At the r2SCAN level, the BaGa2Se4(011) surface in Cccm shows an E_vac − E_VBM of 6.12 eV.
According to r2SCAN, Ag2HgSiSe4 in I-4 has a mass per unit volume of 6.09 g/cm^3, an energy relative to competing phases of 6 meV per atom and a cohesion energy of 2.95 eV atom⁻¹.
At the r2SCAN level, Ba2NiSi3 in P-62m shows an elongation of the Wulff shape of 1.43, a particle flatness (Wulff model) of 1, a Wulff area fraction of the main facet family of 50 %, an average surface energy γ_avg of the Wulff particle of 0.76 J/m^2, an E_f of a 5 nm nanoparticle of -0.406 eV atom⁻¹ and a Wulff crystal sphericity of 0.93.
Experiment gives GaAs (F-43m) a band gap of 1.43 eV (sphalerite, at Γ). At the r²SCANh level, zinc-blende gallium arsenide shows a calculated bandgap of 1.49 eV.
At the HSE06 level, Sr2ZnO3 in Cmc21 shows an atomic volume of 17.2 Å³/atom.
According to r²SCAN+rVV10, Ag3BiTe4 in P-1 has a formation enthalpy of -0.09 eV atom⁻¹.
According to r2SCAN, the ZrCo3B2(11-21) surface in P6/mmm has an E_surf of 2.73 J/m^2.
At the r²SCAN+rVV10 level, the Sc7Sb2Te2(132) surface in Imm2 shows an E_surf of 1.02 J/m^2.
At the r2SCAN level, the arsenopyrite-type rhodium diphosphide(100) surface in P21/c shows an E_surf of 1.18 J/m^2.
According to r2SCAN, monoclinic Ba2BiTaO6 has an atomic volume of 15.8 Å³/atom.
According to G₀W₀@r²SCAN, before the exciton, Ti2SnO6 in P42/mnm has a calculated QP gap E_g (G₀W₀, no e–h interaction) of 3.38 eV.
According to r2SCAN, CsHgScTe3 in Cmcm has an atomic volume of 36.1 Å³/atom.
According to r2SCAN, Ca7ZnSc16Se32 in C2/m has a B_0 of 50 GPa.
At the the study of adsorption in HSE06 (starting from r²SCAN+rVV10's structures) level, the SiTeS(10-1) surface in C2/m (slab: large) shows a HSE06 adsorption energy of CO of -0.02 eV.
According to r2SCAN, silicon at an interstitial site in low-temperature Ru2Ge3 (remark: may include the filling of a band) has a Si–host binding energy for a single guest atom of -3.16 eV.
According to r2SCAN, RbAu3Ge2 in Pmmn has a minimum swap energy ΔE_swap over pairs of unlike atoms of 1.14 eV.